Compound	Space group	Case	Functional	Result
Fe2Pd	Fd-3m, no. 227	interstitial sulfur atom	r²SCAN	binding energy of an extra sulfur atom to the host lattice -1.52 eV; volume occupied by a single inserted S atom 19.7 Å^3; net spin moment change of the simulation cell after inserting one sulfur atom -0.22 Bohr magnetons
In2Ti5N3	R-3m	(01-12) surface	r²SCAN	surface formation energy 1.54 J m-2
Cu7Au5	P4/mmm, no. 123	-	r²SCAN	E_form -0.04 eV per atom
Sc5Hf3N8	R-3m, no. 166	-	PBEsol	magnetic moment 0.00 μ_B/atom